First-principles data

ScPdSn [P-62c], element: Sn
functional: r2SCAN, harmonic
r2SCAN wavenumber of the lowest Γ-point optical phonon (negative when imaginary): 56 cm-1
frequency of the top phonon branch at Γ at the r2SCAN level, ignoring LO-TO splitting: 247 cm-1
lowest r2SCAN vibrational frequency among modes that double the unit cell (negative for an imaginary mode): 36 cm-1
frequency of the most unstable phonon mode from r2SCAN (negative, or 0 if all modes are stable): 0 cm-1
r²SCAN maximum phonon frequency ω<sub>max</sub>: 247 cm-1
mode-averaged phonon frequency ω<sub>avg</sub> from the r2SCAN meta-GGA: 142 cm-1